DFT results

According to LAK on r2SCAN geometries, an O atom (bonded to 2 In, 1 Ga and 1 Zn; 3.77 Å from the defect) at an O vacancy holding two H (charge +2; as one H on metal and a hydroxyl; the missing O was bonded to 2 In and 1 Ga; nearest metals In at 2.0 Å, In at 2.1 Å, Ga at 2.8 Å, Ga at 3.0 Å and Ga at 3.4 Å) in amorphous indium gallium zinc oxide with an atomic ratio of In:Ga:Zn = 3:2:1 (remark: such values missed their lab check; a learned potential made the glass) has a ¹⁷O C_Q of -2.34 MHz. At the r2SCAN meta-GGA level, an O atom (bonded to 3 Ga; 2.41 Å from the defect) at interstitial H (charge -1; as H on metal; nearest metals Zn at 1.6 Å, Ga at 1.9 Å, Ga at 3.0 Å, Ga at 3.1 Å and Ga at 3.2 Å) in amorphous indium gallium zinc oxide with an atomic ratio of In:Ga:Zn = 1:2:1 (remark: such values missed their lab check; a learned potential made the glass; usually not the lowest form at this charge) shows a ¹⁷O C_Q of 5.15 MHz and an electric field gradient asymmetry parameter of 0.55. According to HSE06 on r2SCAN geometries, an O atom (bonded to 2 In and 2 Ga; 2.32 Å from the defect) at an O vacancy (charge +2; the missing O was bonded to 2 In and 2 Ga; nearest metals In at 1.8 Å, Ga at 2.1 Å, In at 2.2 Å, Ga at 2.6 Å and Ga at 3.4 Å) in amorphous In-Ga oxide (In:Ga = 2:1) (remark: such values missed their lab check; a learned potential made the glass; includes a lasting rearrangement of the glass) has a ¹⁷O C_Q of 1.84 MHz. At the r2SCAN meta-GGA level, an O atom (bonded to 3 In and 1 Zn; 2.76 Å from the defect) at an O vacancy holding one H (charge +1; as H on metal; the missing O was bonded to 2 In, 1 Ga and 1 Zn; nearest metals Ga at 1.7 Å, In at 2.2 Å, In at 2.3 Å, Zn at 2.7 Å and Ga at 3.2 Å) in amorphous In-Ga-Zn oxide (In:Ga:Zn = 3:1:1) (remark: such values missed their lab check; a learned potential made the glass; includes a lasting rearrangement of the glass) shows a ¹⁷O C_Q of -2.58 MHz and an electric field gradient asymmetry parameter of 0.30. At the LAK on r2SCAN geometries level, an O atom (bonded to 3 Ga; 2.60 Å from the defect) at an O vacancy holding one H (charge +1; as H on metal; the missing O was bonded to 3 Ga; nearest metals Ga at 1.6 Å, Ga at 2.0 Å, Ga at 3.0 Å, Ga at 3.1 Å and Zn at 3.3 Å) in amorphous oxide of Ga and Zn in the atomic ratio 5:1 (remark: such values missed their lab check; a learned potential made the glass; includes a lasting rearrangement of the glass) shows a ¹⁷O C_Q of 3.95 MHz. According to r2SCAN meta-GGA, an O atom (bonded to 4 In; 3.84 Å from the defect) at an O vacancy holding one H (charge -1; as H on metal; the missing O was bonded to 3 In; nearest metals In at 1.7 Å, In at 1.9 Å, In at 2.2 Å, In at 3.3 Å and In at 3.7 Å) in amorphous form of In2O3 (remark: such values missed their lab check; a learned potential made the glass; the structure isn't a minimum in HSE06; it may ionize in a larger cell; metals trap two of the electrons, and in HSE06 such forms are almost never as stable as charge +1) has a ¹⁷O C_Q of -1.95 MHz and an electric field gradient asymmetry parameter of 0.74. At the LAK on r2SCAN geometries level, an O atom (bonded to 1 Ga and 2 Zn; 2.96 Å from the defect) at interstitial H (charge +1; as a hydroxyl; nearest metals Ga at 2.4 Å, Ga at 2.5 Å, Ga at 2.6 Å, In at 2.8 Å and Zn at 2.8 Å) in amorphous indium gallium zinc oxide with an atomic ratio of In:Ga:Zn = 2:3:1 (remark: such values missed their lab check; a learned potential made the glass) shows a ¹⁷O C_Q of 3.82 MHz. According to r2SCAN with semicore states, an O atom (bonded to 3 Ga at 1.86 to 1.99 Å) in amorphous indium gallium zinc oxide with an atomic ratio of In:Ga:Zn = 1:4:1 (pristine structure from quench run 7) (remark: such values missed their lab check; a learned potential made the glass) has a ¹⁷O C_Q of 5.94 MHz. At the r2SCAN meta-GGA level, an O atom (bonded to 1 In, 2 Ga and 1 Zn; 3.97 Å from the defect) at interstitial H (charge +1; as a hydroxyl; nearest metals Zn at 2.3 Å, Zn at 2.4 Å, Zn at 2.8 Å, Zn at 2.9 Å and In at 2.9 Å) in amorphous indium gallium zinc oxide with an atomic ratio of In:Ga:Zn = 1:3:6 (remark: such values missed their lab check; a learned potential made the glass; the sign means little, as η is near 1) shows a ¹⁷O C_Q of 4.12 MHz and an electric field gradient asymmetry parameter of 0.97. According to LAK on r2SCAN geometries, an O atom (bonded to 3 In at 2.03 to 2.14 Å) in amorphous indium gallium zinc oxide with an atomic ratio of In:Ga:Zn = 4:1:1 (pristine structure from quench run 5) (remark: such values missed their lab check; a learned potential made the glass) has a ¹⁷O C_Q of 4.64 MHz. According to r2SCAN meta-GGA, an O atom (bonded to 3 Ga; 3.87 Å from the defect) at interstitial H (charge +1; as a hydroxyl; nearest metals Ga at 2.5 Å, Zn at 2.6 Å, Zn at 2.9 Å, Zn at 2.9 Å and Zn at 3.0 Å) in amorphous Ga-Zn oxide (Ga:Zn = 1:5) (remark: such values missed their lab check; a learned potential made the glass) has a ¹⁷O C_Q of 6.04 MHz and an electric field gradient asymmetry parameter of 0.38. At the LAK on r2SCAN geometries level, an O atom (bonded to 2 In and 2 Zn at 1.96 to 2.35 Å) in amorphous indium gallium zinc oxide with an atomic ratio of In:Ga:Zn = 5:1:6 (pristine structure from quench run 5) (remark: such values missed their lab check; a learned potential made the glass) shows a ¹⁷O C_Q of 2.35 MHz.